Calculated properties

compound & space group & theory & remark & result \\
\hline
Y₃Ni₄Ga₄ & Immm & r2SCAN & - & nearest neighbours (Ni–Ga) 2.35 Å; nearest neighbours (Y–Ga) 3.03 Å; nearest neighbours (Y–Ni) 3.06 Å \\
Ho₂Co₇B₃ & P6/mmm & r2SCAN & - & electrons per atom (filled shells, Ho 5d) 2.3; band centre from the Fermi level (filled shells, Ho 5d) -2.94 eV; electrons per atom (filled shells, Co 3d) 7.8; band centre from the Fermi level (filled shells, Co 3d) -2.44 eV; electrons per atom (filled shells, B 2p) 2.7; band centre from the Fermi level (filled shells, B 2p) -4.10 eV \\
Na₄SnSe₄ & P4̄2₁c & r²SCAN+rVV10 & - & distance to the next valence band 0.00 eV \\
RbTiVS₄ & Cm & r2SCAN & - & formation energy -1.45 eV/atom \\
AuSc₆Se₅ & C2/m & r2SCAN & - & nearest neighbours (Au–Sc) 2.69 Å; nearest neighbours (Sc–Se) 2.74 Å \\
Hf₂Zr₂Al₃ & P6/mmm & r2SCAN & metallic, and in good metals electrons carry most of the heat & electronic thermal conductivity by Wiedemann Franz at 300 K 29 W/(m K); bulk over shear modulus 1.24; longitudinal sound speed 5.70 km/s; transverse sound speed 3.55 km/s; mean sound speed 3.92 km/s; Debye temperature 434 K; minimum lattice thermal conductivity 0.99 W/(m K) \\
Co5Al3 & Cmmm & r2SCAN & - & resistivity times mean free path along worst axis 18.3 ×10⁻¹⁶ Ω m²; spin polarisation of current 99 % \\
Rb2HgTcCl6 & C2/m & r²SCAN+rVV10 & - & computed band gap 1.70 eV \\
SrZrBi & P4/nmm & r²SCAN+rVV10 & - & plasma frequency 1.97 eV; rms Fermi velocity 3.58 ×10⁵ m/s; resistivity times mean free path 49.7 ×10⁻¹⁶ Ω m²; lowest plasma frequency 0.44 eV; highest plasma frequency 2.40 eV; resistivity times mean free path along best axis 33.9 ×10⁻¹⁶ Ω m² \\
Cd₂AsCl₂ & P2₁/c & r²SCAN+rVV10 & - & mean Bader basin volume (Cd) 21.1 Å³; mean Bader basin volume (As) 27.0 Å³; mean Bader basin volume (Cl) 29.1 Å³ \\
USnF₆ & P2/c & r²SCAN+rVV10 & - & hole mass within layers 12 m_e; hole density of states mass 9.7 m_e; effective density of valence states at 300 K 7.6e+20 per cm³; distance to the next valence band of its spin 0.00 eV; distance to the valence top of the other spin 1.63 eV \\
NbNiZn & P63/mmc & r2SCAN & - & permittivity at 633 nm (ε1) -4.2; permittivity at 633 nm (ε2) 35 \\
AuSc₄Se₂S & P2/m & r2SCAN & - & plasma frequency 2.97 eV; rms Fermi velocity 3.40 ×10⁵ m/s; resistivity times mean free path 20.9 ×10⁻¹⁶ Ω m²; lowest plasma frequency 2.53 eV; highest plasma frequency 3.24 eV; resistivity times mean free path along best axis 17.8 ×10⁻¹⁶ Ω m² \\
KLaI₄ & P2/m & r²SCAN+rVV10 & - & energy above hull 85 meV/atom; cohesive energy 3.50 eV/atom; density 4.02 g/cm³; formation energy with spin-orbit coupling -1.661 eV/atom \\
K₃AuI₂ & Immm & r²SCAN+rVV10 shifted to the HSE06 gap & - & refractive index at 589 nm (along a) 1.96; refractive index at 589 nm (along b) 1.95; refractive index at 589 nm (along c) 1.95 \\
Ni₆InBi & P4/mmm & r2SCAN & - & bulk modulus 168 GPa \\
Fr2Rb3AtO6 & C2/m & r²SCAN shifted to the HSE06 gap & - & refractive index at 589 nm (along a) 1.87; refractive index at 589 nm (along b) 1.91; refractive index at 589 nm (perpendicular to the ab plane) 1.92 \\
rutile platinic oxide & P4₂/mnm & HSE06 with spin–orbit coupling & - & electron mass in the lightest direction 0.29 m_e; electron mass in the heaviest direction 0.52 m_e; electron density of states mass 0.35 m_e; effective density of conduction states at 300 K 5.1e+18 per cm³; hole mass 1.3 m_e; hole mass in the lightest direction 1.1 m_e \\
TiRuIrIn & F-43m & r2SCAN & - & shear modulus 109 GPa; Young's modulus 282 GPa; Poisson ratio 0.29; density 12.2 g/cm³; hydrostatic bulk modulus 224 GPa; universal anisotropy index 0.05 \\
BaCuBi₃ & Pmn2₁ & r²SCAN+rVV10 & metallic, and in good metals electrons carry most of the heat & bulk over shear modulus 5.13; longitudinal sound speed 2.61 km/s; transverse sound speed 1.03 km/s; mean sound speed 1.16 km/s; Debye temperature 111 K; minimum lattice thermal conductivity 0.27 W/(m K) \\
RbFePaO₅ & C2/c & r²SCAN+U & - & electrons per atom (filled shells, Rb 4p) 6.0; band centre from the valence band top (filled shells, Rb 4p) -8.74 eV; electrons per atom (filled shells, Fe 3d) 5.7; band centre from the valence band top (filled shells, Fe 3d) -4.98 eV; electrons per atom (filled shells, Pa 6d) 1.6; band centre from the valence band top (filled shells, Pa 6d) -3.08 eV \\
RbTlFeBr₄ & P2₁ & r²SCAN+U+rVV10 & - & magnetic moment 0.00 μB/atom \\
SrPdPtO₆ & P312 & HSE06 & - & computed band gap 1.01 eV \\
ZnPdP2O7 & Imma & r2SCAN & - & mean Bader charge (Zn) 1.51 e; mean Bader charge (Pd) 0.95 e; mean Bader charge (P) 3.87 e; mean Bader charge (O) -1.46 e \\